Simulation summary

the replacement of H₂O in [SnCl₄(H₂O)₂] by Cl⁻ to form [SnCl₅(H₂O)]⁻ in aqueous solution was studied in LC-ωPBE-D3(BJ)/SMD//B3LYP-D4 with no outer waters (remark: the same calculation in ωB97M-V/SMD missed its lab check; the method's mean absolute error on like measurements is 8.8 log units), where its log10 of the binding constant at 25 °C equals 10.6. Within LAK on r²SCAN geometries, an O atom (bonded to 1 Ga and 2 Zn; 3.63 Å from the defect) at an O vacancy (charge +2; the missing O was bonded to 1 In and 3 Zn; nearest metals In at 2.0 Å, Zn at 2.4 Å, Zn at 2.4 Å, Zn at 2.5 Å and Zn at 3.1 Å) in amorphous In-Ga-Zn oxide (In:Ga:Zn = 1:1:4) (remark: such values missed their lab check; a learned potential made the glass) is found to have a quadrupole coupling C_Q of ¹⁷O of 4.32 MHz. Within PBEsol, the band of the umbrella of CH3 bonded to O (3 modes per cell) at the reacting site after the step N-H* + Hf(OMe)4 → N-Hf(OMe)3* + MeOH on (0001) face of beta-Si₃N₄ carrying 6.0 NH₂ sites and 6.0 NH sites per nm² (1.5 nm² cell) (remark: such values missed their lab check in r2SCAN+rVV10; the product may have lower forms) is found to have a harmonic wavenumber (intensity-weighted mean) of 1393 cm-1. layered h-GaN (constrained flat) with 12.5 cat.% Mg and charge-compensating nitrogen vacancies (4.17% of N sites) (stress-free, one quasi-random Ga42Mg6N46 cell) was studied in HSE06 on r²SCAN+rVV10 geometries (remark: not checked against measurements), where its highest filled level relative to the wurtzite phase's (aligned at the anions) equals 0.44 eV and its lowest empty level relative to the wurtzite phase's (aligned at the anions) equals -0.07 eV. Within r²SCAN+rVV10, HfCp2Me2 adsorbed on bare Cu2O(111) (coverage 0.81 per nm², intact) (remark: the surface is metastable, as it has a lower form; at best metastable, as a reacted form is lower in r2SCAN+rVV10) is found to have a net Bader charge on the adsorbate of 0.22 e and a vacuum level shift on adsorption of -1.73 eV. Within r2SCAN, Cl_O in amorphous In-Ga-Zn-O (In:Ga:Zn = 5:1:3) (Fermi level at the conduction band minimum, against ½Cl2 and ½O2) (remark: a learned potential made the glass; not checked against measurements; some sites trap no further electrons) is found to have a standard deviation over sites of the formation energy (charge +1) of 0.79 eV. the antiphase boundary on (1 1 0) with displacement vector 1/2[1 -1 0] in L12 Al3Sc was studied in LAK + Landauer transport (remark: the same calculation in r2SCAN missed its lab check on pure metals' clean boundaries), where its specific resistance equals 1.42 fΩ m², its mean electron reflection probability equals 44.7 % and its Landauer conductance per area equals 0.3154 ×10¹⁵ S/m². Within a collision-limit estimate on ωB97M(2)//PBE0-D3(BJ), the gas-phase reaction Si(NMe2)3(NiPr2) → Si(NMe2)3 + NiPr2 (remark: not checked against measurements) is found to have a log10 of an upper bound on the high-pressure rate constant in s⁻¹ (200 °C) of -21.6, a log10 of an upper bound on the high-pressure rate constant in s⁻¹ (300 °C) of -14.0 and a log10 of an upper bound on the high-pressure rate constant in s⁻¹ (400 °C) of -8.7. Within r2SCAN, an In atom (with a share of the trapped electrons; neighbours O at 2.19 and 2.21 Å; nearest metal Zn at 3.09 Å; 3.0 Å from the defect) at interstitial H (charge -1; as a hydroxyl; nearest metals Ga at 2.6 Å, Zn at 2.6 Å, Ga at 2.7 Å, Zn at 2.7 Å and In at 3.0 Å) in a-InGaZnO₄ (cooling rate 270 K/ps) (remark: not checked against measurements; a learned potential made the glass; it may ionize in a larger cell; metals trap two of the electrons, and in HSE06 such forms are almost never as stable as charge +1; includes a lasting rearrangement of the glass; without the cell's charged background, about 0.2 eV higher per unit of positive charge; with the core hole its sign may differ) is found to have an initial-state In 1s binding-energy shift (relative to its element's mean in the defect-free film) of -0.15 eV and an initial-state In 1s binding-energy shift (relative to the same atom without the defect) of -0.71 eV. Within r²SCAN-D4//ωB97X-D3(BJ), the gas-phase protolysis Ru(C2H5)Cp(CO)2 + H2O2 → Ru(OOH)Cp(CO)2 + C2H6 (remark: the same calculation in ωB97M-V missed its lab check on activation energies) is found to have an activation enthalpy at 298 K (from separated reactants, singlet path) of 161.8 kJ/mol. Within HSE06, V_O near the m-HfO₂(001)/a-SiO₂ interface (6.2 Å into the amorphous SiO2 from interface 2, at a site bonded to 2 Si) (remark: one site in one model) is found to have a net spin moment (charge state 0) of 0.00 μB and a shortest distance across the vacancy, Si-Si (charge state 0) of 2.42 Å. an extra Sn atom in amorphous sp²-bonded BN (charge +2, mean over cells' lowest sites) was studied in r2SCAN (remark: the glass is a bond-switching model), where its Bader charge of Sn equals 1.30 e and its net spin moment equals 0 μB. Within PBE0-D3(BJ)/SMD//B3LYP-D4, the aqueous-phase water attack that cleaves the Si-C bond of a low-k carbon-doped oxide model (the Si(OH)F₂-CH₃ cluster) (3 further explicit waters, in pure water, associative path) (remark: this method missed its lab check; the change with temperature is unreliable) is found to have a log10 of the Eyring rate per bond in s⁻¹ (80 °C, in pure water) of -12.2 and a log10 of the Eyring rate per bond in s⁻¹ (160 °C, in pure water) of -9.1. an isolated pair of neutral P and Fe atoms (lowest electronic state found, the interaction energy over the bare nuclei's repulsion) was studied in scalar-relativistic r²SCAN (remark: not checked against measurements), where its screening function (1.8 Å apart) equals -0.000601 and its screening function (2 Å apart) equals -0.000915. an O vacancy in amorphous In-Ga-Zn oxide (In:Ga:Zn = 3:2:1) (174-atom sample no. 7) was studied in r²SCAN + transition-state theory (remark: a learned potential made the glass; not checked against measurements), where its activation energy of the defect's diffusivity (charge +2, 100 to 400 °C) equals 1.04 eV and its log10 of the diffusivity's Arrhenius prefactor in cm²/s (charge +2, 100 to 400 °C) equals -1.8. antipolar orthorhombic (Pbca) ZrO2 with Si on 6.25% of the cation sites (clamped to the polar phase's (001) plane at 0% biaxial strain, in its own lowest orientation, one quasi-random Zr30Si2O64 cell) was studied in LDA (remark: not checked against measurements), where its energy relative to the monoclinic film equals 38.6 meV per formula unit.